Calculated properties

Q: What does r2SCAN, with independent particles give for Ba<sub>3</sub>Ti<sub>3</sub>O<sub>8</sub> (Cmcm, #63) (gap: HSE06, wavelength: 193, period: 100, width: 30, height: 150)?
A: The thin-film refractive index (n) at λ = 193 nm is 2.03 and the 193 nm k value of the film is 0.87.